When GaF3(0001) with a hexagonal C(0001) overlayer is calculated with r2SCAN+rVV10 with HSE06 band edges (remark: this method failed a lab check: a barrier's change between two metals on one substrate), the electron barrier is 0.241 eV and the hole barrier is 7.52 eV.
When P63/m Nb3Te4(11-20) on Pnma MoO3(100) is calculated with r2SCAN+rVV10 with HSE06 band edges (remark: this method failed a lab check: a barrier's change between two metals on one substrate), the electron barrier is 0.289 eV and the hole barrier is 2.91 eV.